DFT results

Formula; Symmetry; System; Theory; Remark; Energy of substitution [eV]
AlB2-type yttrium disilicide; -; Pt_Si center, 1 in every 16 substituted; r2SCAN+SOC; -; -3.61
Mg2Ni3O8; C2/m; Cl_O center (next to 1 Mg and 2 Ni), 1 in every 16 substituted; SCAN+rVV10; doubtful: it includes the strain energy of another functional's geometry; 1.33
Hf2Zr2C3O; R-3m; N substituting for O, 1 in 4; r²SCAN; -; 1.48
As2Te3; P-1; S substituting for As, 1 in 14; LDA; doubtful: it includes the strain energy of another functional's geometry; 0.97
TaWMo3N5; P3m1; Mn_W center, 1 in every 4 substituted; MACE-MPA-0 (machine-learned potential); -; -0.20
Hf2Zr2S5Se3; P3m1; P substituting for S (site 5 of 5), 1 in 15; SevenNet-l3i5+D3(BJ) (machine-learned potential); -; 2.28
YCo2Ga2; I4/mmm; Lu_Y center, 1 in every 5 substituted; optB88-vdW; doubtful: it includes the strain energy of another functional's geometry; 0.33
YZrGe; I4/mmm; As_Ge center, 1 in every 10 substituted; WC; doubtful: it includes the strain energy of another functional's geometry; -0.93
RhPd3Te6; R3; Ni substituting for Pd (site 2 of 3), 1 in 12; PBEsol; -; 0.36
Sr2CaCu2; P4/mbm; Y_Ca center, 1 in every 6 substituted; PBEsol; -; 0.29
Li2LaBiSe4; P2/m; Cl substituting for Se (next to 2 Bi, 1 La and 3 Li), 1 in 16; PBEsol; doubtful; -0.23
Mg2GaSbN4; Pmn2_1; Co_Ga center, 1 in every 4 substituted; r²SCAN; -; 2.35
InAlPSb; Pmc2_1; Sn_Sb center, 1 in every 8 substituted; SCAN+rVV10; doubtful: it includes the strain energy of another functional's geometry; 0.61
TaMoN; P4/nmm; Nb substituting for Ta, 1 in 8; HSE06; -; -0.05
Sb2Se2Te; R3m; Cu_Sb center (next to 3 Se and 3 Te), 1 in every 14 substituted; LDA; doubtful: it includes the strain energy of another functional's geometry; 1.31
Ga4As3Bi; P-43m; Sb substituting for Bi, 1 in 4; PBEsol; -; -0.55
RuAl3; P42/mnm; Si substituting for Al (9-fold site), 1 in 24; BEEF-vdW; doubtful: it includes the strain energy of another functional's geometry; 0.46
Mn5Si3; P6_3/mcm; Ga_Si center, 1 in every 12 substituted; MACE-MPA-0 (machine-learned potential); -; 1.17
Y2ScAs2; P4/mbm; Al_As center, 1 in every 12 substituted; HSE06; doubtful: it includes the strain energy of another functional's geometry; 2.41
IrPt2Al3; Fmmm; Zn_Al center (next to 4 Al, 2 Ir and 6 Pt), 1 in every 12 substituted; PBEsol; -; 0.72
strontium selenite; Pnma; Zr_Se center, 1 in every 8 substituted; HSE06; -; -5.30
delafossite copper aluminum dioxide; R-3m; Cr_Al center, 1 in every 16 substituted; HSE06; -; 1.93
CaMg2Y3; P4/mmm; Cd_Mg center, 1 in every 8 substituted; PBEsol; -; -0.50
Re2SSeTe2; -; As_S center in a sheet, 1 in every 6 substituted; PET-MAD-S 1.6 (machine-learned potential); -; 0.97